With r2SCAN meta-GGA, we obtain for Al2Ru2Pr2C (No. 12) a density of states within about 0.2 eV of the Fermi level of 0.766 states/eV per atom, a spin polarisation near the Fermi level of 28.90 % and a largest spin moment on one atom of 1.935 μB.

With optPBE-vdW, we obtain for Zr4Hf4CN (No. 12) a density of states within about 0.2 eV of the Fermi level of 0.805 states/eV per atom.

Calculations on Heusler Co2FeGe (No. 225) with WC yield a density of states within about 0.2 eV of the Fermi level of 1.194 states/eV per atom, a mean Fermi velocity of 2.081 10⁵ m/s, a spin polarisation near the Fermi level of -67.57 % and a largest spin moment on one atom of 2.698 μB.

Calculations on InHgPdPt (No. 47) with HSE06 hybrid DFT yield a density of states within about 0.2 eV of the Fermi level of 0.303 states/eV per atom and a mean Fermi velocity of 9.419 10⁵ m/s.